{"formula": "BaAg2AlSe4", "sg": "#23", "case": "neutral Ag antisite on the Al site, 32-atom cell, from the pure elements", "xc": "DFT-r2SCAN", "formation energy [eV]": 3.81}
{"formula": "EuIrPt", "sg": "Imma", "xc": "DFT-PBEsol", "net magnetization [μB per atom]": 2.21}